{"formula": "GaAl3Sb4", "sg": "R3m", "case": "(11-20) face, thickness t = 11.0 Å", "xc": "PBE", "average nearest-neighbor distance ⟨dNN⟩ [Å]": 2.682, "z_max − z_min of the slab's atomic positions [Å]": 9.346, "shortest interatomic distance [Å]": 2.659}
{"formula": "NiCu2", "sg": "C2/m", "case": "(110) face, thickness t = 7.4 Å", "xc": "PBE", "average nearest-neighbor distance ⟨dNN⟩ [Å]": 2.446, "z_max − z_min of the slab's atomic positions [Å]": 6.432, "shortest interatomic distance [Å]": 2.362}
{"formula": "CoPdNi", "sg": "P3m1", "case": "(11-20) face, thickness t = 5.2 Å", "xc": "PBEsol", "average nearest-neighbor distance ⟨dNN⟩ [Å]": 2.385, "z_max − z_min of the slab's atomic positions [Å]": 4.117, "shortest interatomic distance [Å]": 2.311}
{"formula": "W2Ta", "sg": "P-3m1", "case": "(10-10) face, thickness t = 7.9 Å", "xc": "PBE", "average nearest-neighbor distance ⟨dNN⟩ [Å]": 2.615, "z_max − z_min of the slab's atomic positions [Å]": 6.187, "shortest interatomic distance [Å]": 2.550}
{"formula": "WSSe", "sg": "R3m", "case": "two-dimensional (2D) nanosheet, 2L", "xc": "PBE+D3(BJ)", "average nearest-neighbor distance ⟨dNN⟩ [Å]": 2.454, "distance between the outermost atomic planes [Å]": 9.475, "average spacing between adjacent layers [Å]": 6.213}
{"formula": "NbSn3S8", "case": "two-dimensional (2D) nanosheet", "xc": "PBEsol", "average nearest-neighbor distance ⟨dNN⟩ [Å]": 2.515, "distance between the outermost atomic planes [Å]": 2.959, "a [Å]": 7.276, "average distance from Sn to its 6 nearest neighbors [Å]": 2.580, "average distance from Nb to its 6 nearest neighbors [Å]": 2.477}
{"formula": "Zn5SeTe4", "sg": "Imm2", "case": "(100) surface, 6.4 Å film", "xc": "PBEsol", "average nearest-neighbor distance ⟨dNN⟩ [Å]": 2.513, "z_max − z_min of the slab's atomic positions [Å]": 4.679, "shortest interatomic distance [Å]": 2.385}
{"formula": "gallium niobate (GaNbO4)", "sg": "Cmmm", "case": "(010) face, thickness t = 13.4 Å", "xc": "PBEsol", "average nearest-neighbor distance ⟨dNN⟩ [Å]": 1.942, "z_max − z_min of the slab's atomic positions [Å]": 12.74, "shortest interatomic distance [Å]": 1.905}
{"formula": "TaMoS4", "sg": "Pm", "case": "two-dimensional (2D) nanosheet, 2L", "xc": "PBE+D3(BJ)", "average nearest-neighbor distance ⟨dNN⟩ [Å]": 2.422, "distance between the outermost atomic planes [Å]": 9.053, "average spacing between adjacent layers [Å]": 5.913}
{"formula": "hexagonal germanium dioxide", "case": "(0001) face, thickness t = 7.6 Å", "xc": "PBEsol", "average nearest-neighbor distance ⟨dNN⟩ [Å]": 1.774, "z_max − z_min of the slab's atomic positions [Å]": 5.567, "shortest interatomic distance [Å]": 1.747}
{"formula": "NiAs-type CrTe", "sg": "P63/mmc", "case": "(10-10) surface, 3.6 Å film", "xc": "PBE", "average nearest-neighbor distance ⟨dNN⟩ [Å]": 2.805, "z_max − z_min of the slab's atomic positions [Å]": 2.171, "shortest interatomic distance [Å]": 2.805}
{"formula": "CuAl2-type iron digermanide", "case": "(101) face, thickness t = 9.4 Å", "xc": "PBEsol", "remark": "not the ground state", "average nearest-neighbor distance ⟨dNN⟩ [Å]": 2.425, "z_max − z_min of the slab's atomic positions [Å]": 8.088, "shortest interatomic distance [Å]": 2.395}